1. beta-trisilicon tetranitride [P6$_3$/m, No. 176], C$_{\mathrm{N}}$-Si$_{\mathrm{N}}$: DFT-r2SCAN transition level above valence band (0/-2) 3.88 eV